First-principles data

1. Al₅C₃N(0001)/InGaP₂(112) [zincblende (110)]: r²SCAN+rVV10 with HSE06 band edges valence band offset (Al₅C₃N relative to InGaP₂) 0.55 eV, conduction band offset (Al₅C₃N relative to InGaP₂) 1.07 eV
2. I-42d AgGaS2(103) on I-42d AgAlS2(103), fit 4: r²SCAN+rVV10 with HSE06 band edges (remark: not checked against measurements) valence band offset (AgGaS₂ relative to AgAlS₂) 0.32 eV, conduction band offset (AgGaS₂ relative to AgAlS₂) -0.60 eV
3. cubic La₂O₃(110)/KTbS₂(10-11): r²SCAN+rVV10 with HSE06 band edges (remark: 4f levels left out) valence band offset (La₂O₃ relative to KTbS₂) -1.65 eV, conduction band offset (La₂O₃ relative to KTbS₂) 0.12 eV
4. AgInSe₂(103)/AgAlSe₂(103): r²SCAN+rVV10 with HSE06 band edges (remark: not checked against measurements) valence band offset (AgInSe₂ relative to AgAlSe₂) 0.35 eV, conduction band offset (AgInSe₂ relative to AgAlSe₂) -1.08 eV
5. Cu₂GeSe₃(010)/TiNb₃O₆(10-11): r²SCAN+rVV10 with HSE06 band edges valence band offset (Cu₂GeSe₃ relative to TiNb₃O₆) 0.51 eV, conduction band offset (Cu₂GeSe₃ relative to TiNb₃O₆) -0.36 eV
6. ZnO(10-10)/cubic HfO₂(111): r²SCAN+rVV10 with HSE06 band edges valence band offset (ZnO relative to HfO₂) 0.34 eV, conduction band offset (ZnO relative to HfO₂) -2.58 eV [experiment: the interface of HfO2 with ZnO: conduction band offset = 2.29 eV (HfO2's edge is the higher)]
7. HgCdTe₂(112) [zincblende (110)]/cubic ZrO₂(110): r²SCAN+rVV10 with HSE06 band edges valence band offset (HgCdTe₂ relative to ZrO₂) 2.95 eV, conduction band offset (HgCdTe₂ relative to ZrO₂) -1.62 eV
8. ZnSnAs₂(110)/CdSnP₂(110): HSE06 (remark: not checked against measurements) valence band offset (ZnSnAs₂ relative to CdSnP₂) 0.42 eV, conduction band offset (ZnSnAs₂ relative to CdSnP₂) -0.12 eV
9. SiGe(110)/InGaN₂(100) [wurtzite (11-20)]: r²SCAN+rVV10 with HSE06 band edges valence band offset (SiGe relative to InGaN₂) 1.35 eV, conduction band offset (SiGe relative to InGaN₂) 0.76 eV
10. AlSb(100)/CuPN₂(101): r²SCAN+rVV10 with HSE06 band edges valence band offset (AlSb relative to CuPN₂) 0.51 eV, conduction band offset (AlSb relative to CuPN₂) -1.22 eV
11. Sr₃V₂O₈(01-12)/MgS(100): r²SCAN+rVV10 with HSE06 band edges valence band offset (Sr₃V₂O₈ relative to MgS) -2.65 eV, conduction band offset (Sr₃V₂O₈ relative to MgS) -1.25 eV
12. Mg₄Nb₂O₉(0001)/SnO(001): r²SCAN+rVV10 with HSE06 band edges valence band offset (Mg₄Nb₂O₉ relative to SnO) -2.68 eV, conduction band offset (Mg₄Nb₂O₉ relative to SnO) 2.33 eV
13. InAs(110)/ZnGa₂O₄(110): r²SCAN+rVV10 with HSE06 band edges valence band offset (InAs relative to ZnGa₂O₄) 2.95 eV, conduction band offset (InAs relative to ZnGa₂O₄) -1.18 eV
14. I-42d ZnSnP2(100) on Fd-3m Si(100), fit 3: r²SCAN+rVV10 with HSE06 band edges (remark: this method missed its lab check) valence band offset (ZnSnP₂ relative to Si) 0.06 eV, conduction band offset (ZnSnP₂ relative to Si) 0.66 eV
15. AlGaAs₂(100) [zincblende (110)]/AlInP₂(100) [zincblende (110)]: r²SCAN+rVV10 (remark: not checked against measurements) valence band offset (AlGaAs₂ relative to AlInP₂) 0.37 eV, conduction band offset (AlGaAs₂ relative to AlInP₂) -0.06 eV
16. Pnma TcP3(100) on C2/m Ga4GeO8(20-1): r²SCAN+rVV10 with HSE06 band edges valence band offset (TcP₃ relative to Ga₄GeO₈) 3.98 eV, conduction band offset (TcP₃ relative to Ga₄GeO₈) 0.69 eV